With LDA, we obtain for Pd6AuAl2 intermetallic (Fmmm) (remark: doubtful: it includes the strain energy of another functional's geometry) a ΔE_f of -0.56 eV/atom. Calculations on Ta3MoSe6Te2 (Pmm2) with LDA (remark: doubtful: it includes the strain energy of another functional's geometry) yield a ΔE_f of -0.65 eV/atom. With LDA, we obtain for Co3CuAl4 (P2/m) (remark: doubtful: it includes the strain energy of another functional's geometry) a ΔE_f of -0.47 eV/atom. With r²SCAN, we obtain for the niobium oxide NbO2 (I4_1/a) a ΔE_f of -2.85 eV/atom. Experimentally, NbO2 (tetragonal, I41/a) has a formation enthalpy of -807 kJ/mol (298 K).